First-principles data

ordered Sb2Se1.5S1.5 in Pmc21, Fe substitutional on Sb (Fe_Sb) by the study of a defect (r2SCAN+rVV10, along one configuration coordinate) -> full width at half maximum of the defect emission at 300 K 0.27 eV, defect Huang-Rhys factor S 11.0
rock-salt MgS in Fm-3m, Ag substitutional on Mg (Ag_Mg) by the study of a defect (r2SCAN, along one configuration coordinate) -> full width at half maximum of the defect emission at 300 K 0.45 eV, defect Huang-Rhys factor S 16.3
cinnabar (HgS) in P3221, Li on Hg's site by the study of a defect (r2SCAN+rVV10, along one configuration coordinate) -> full width at half maximum of the defect emission at 300 K 0.35 eV, defect Huang-Rhys factor S 19.1
CdMgSi2As4 in I-4, Ag substitutional on Mg (Ag_Mg) by the study of a defect (r2SCAN, along one configuration coordinate) -> full width at half maximum of the defect emission at 300 K 0.17 eV
HgAg2SiTe4 in I-42m, Mo substitutional on Ag (Mo_Ag) by the study of a defect (r2SCAN+rVV10, along one configuration coordinate) -> full width at half maximum of the defect emission at 300 K 0.21 eV, defect Huang-Rhys factor S 11.4
fergusonite NbLuO4, Pb substitutional on Lu (Pb_Lu) by the study of a defect (r2SCAN, along one configuration coordinate) -> full width at half maximum of the defect emission at 300 K 0.57 eV, defect Huang-Rhys factor S 10.3
ordered CdSe0.8S0.2 in P3m1, Bi substitutional on S (Bi_S) by the study of a defect (r2SCAN+rVV10, along one configuration coordinate) -> full width at half maximum of the defect emission at 300 K 0.31 eV, defect Huang-Rhys factor S 14.9
Be2SnSiAs4 in I-4, Sb on Sn's site by the study of a defect (r2SCAN, along one configuration coordinate) -> full width at half maximum of the defect emission at 300 K 0.16 eV
Bi12SnO20 in I23, no. 197, Al substituting for Bi by the study of a defect (r2SCAN, along one configuration coordinate) -> full width at half maximum of the defect emission at 300 K 0.59 eV, defect Huang-Rhys factor S 30.5
Cd2HgSe3 in Cc, Au substitutional on Hg (Au_Hg) by the study of a defect (r2SCAN+rVV10, along one configuration coordinate) -> full width at half maximum of the defect emission at 300 K 0.24 eV, defect Huang-Rhys factor S 14.0
Ga2Cu2Te3S in C2, Cr substitutional on Cu (Cr_Cu) by the study of a defect (r2SCAN+rVV10, along one configuration coordinate) -> full width at half maximum of the defect emission at 300 K 0.17 eV
rankinite (Ca3Si2O7), Al substitutional on Si (Al_Si) by the study of a defect (r2SCAN, along one configuration coordinate) -> full width at half maximum of the defect emission at 300 K 0.72 eV, defect Huang-Rhys factor S 22.2
Cd3Hg2SeS4 in I-4m2, Sb substitutional on S (Sb_S) by the study of a defect (r2SCAN+rVV10, along one configuration coordinate) -> full width at half maximum of the defect emission at 300 K 0.23 eV, defect Huang-Rhys factor S 9.9
InMg2AgTe4 in I-42m, P substitutional on Te (P_Te) by the study of a defect (r2SCAN+rVV10, along one configuration coordinate) -> full width at half maximum of the defect emission at 300 K 0.26 eV, defect Huang-Rhys factor S 9.8
bixbyite In2O3 in Ia-3, V on In's site by the study of a defect (r2SCAN, along one configuration coordinate) -> full width at half maximum of the defect emission at 300 K 0.53 eV, defect Huang-Rhys factor S 10.1
ZnH2C4O4 in C2/c, Co substitutional on C (Co_C) by the study of a defect (r2SCAN, along one configuration coordinate) -> full width at half maximum of the defect emission at 300 K 0.67 eV, defect Huang-Rhys factor S 6.1
polar orthorhombic ZrO2, In substitutional on Zr (In_Zr) by the study of a defect (r2SCAN, along one configuration coordinate) -> full width at half maximum of the defect emission at 300 K 0.64 eV, defect Huang-Rhys factor S 20.2
pyrochlore Sc2Si2O7 in Fd-3m, Co substitutional on Si (Co_Si) by the study of a defect (r2SCAN, along one configuration coordinate) -> full width at half maximum of the defect emission at 300 K 0.61 eV, defect Huang-Rhys factor S 9.1
InAl3P4 in P-43m, Sn on P's site by the study of a defect (r2SCAN, along one configuration coordinate) -> full width at half maximum of the defect emission at 300 K 0.30 eV, defect Huang-Rhys factor S 9.0
Al7YN8 in Cm, Cr substitutional on Al (Cr_Al) by the study of a defect (r2SCAN, along one configuration coordinate) -> full width at half maximum of the defect emission at 300 K 0.60 eV, defect Huang-Rhys factor S 10.0
Sn2Be2AsP3 in C2, Ni substitutional on Sn (Ni_Sn) by the study of a defect (r2SCAN, along one configuration coordinate) -> full width at half maximum of the defect emission at 300 K 0.21 eV, defect Huang-Rhys factor S 4.2
alpha-PtO2 in P-3m1, Cr substitutional on Pt (Cr_Pt) by the study of a defect (r2SCAN+rVV10, along one configuration coordinate) -> full width at half maximum of the defect emission at 300 K 0.28 eV, defect Huang-Rhys factor S 2.5
CdCu2GeTe3Se in Cm, Ta substitutional on Cu (Ta_Cu) by the study of a defect (r2SCAN+rVV10, along one configuration coordinate) -> full width at half maximum of the defect emission at 300 K 0.14 eV
SnPOF7 in Pbca, vanadium substitutional on Sn by the study of a defect (r2SCAN+rVV10, along one configuration coordinate) -> full width at half maximum of the defect emission at 300 K 0.73 eV, defect Huang-Rhys factor S 13.2
SnCd2SiAs4 in I-4, Fe substitutional on Si (Fe_Si) by the study of a defect (r2SCAN+rVV10, along one configuration coordinate) -> full width at half maximum of the defect emission at 300 K 0.18 eV
tetragonal YOF in P4/nmm, Mg substitutional on Y (Mg_Y) by the study of a defect (r2SCAN, along one configuration coordinate) -> full width at half maximum of the defect emission at 300 K 0.80 eV, defect Huang-Rhys factor S 32.3
ordered Ga0.25Al0.75P in P-43m, Fe substitutional on Al (Fe_Al) by the study of a defect (r2SCAN, along one configuration coordinate) -> full width at half maximum of the defect emission at 300 K 0.17 eV
keatite (SiO2), vanadium substitutional on Si by the study of a defect (r2SCAN, along one configuration coordinate) -> full width at half maximum of the defect emission at 300 K 0.87 eV, defect Huang-Rhys factor S 9.8
monoclinic Cu2SiS3 in Cc, Rh on Si's site by the study of a defect (r2SCAN, along one configuration coordinate) -> full width at half maximum of the defect emission at 300 K 0.16 eV
NiAs-type MgTe in P63/mmc, Tl on Mg's site by the study of a defect (r2SCAN+rVV10, along one configuration coordinate) -> full width at half maximum of the defect emission at 300 K 0.28 eV, defect Huang-Rhys factor S 13.0
Zn2GaPN4 in I-4, Mn on Ga's site by the study of a defect (r2SCAN, along one configuration coordinate) -> full width at half maximum of the defect emission at 300 K 0.51 eV, defect Huang-Rhys factor S 7.3
zinc-blende AlP, Ge substitutional on P (Ge_P) by the study of a defect (r2SCAN, along one configuration coordinate) -> full width at half maximum of the defect emission at 300 K 0.33 eV, defect Huang-Rhys factor S 7.2